Computed values

fluorite-type nickel disilicide by DFT-PBEsol => energy of formation -0.45 eV per atom [experiment: formation enthalpy -86.5 kJ/mol, or -0.299 eV/atom (298 K)]
HfTiN2 in Pmmn by DFT-PBE => energy of formation -1.59 eV per atom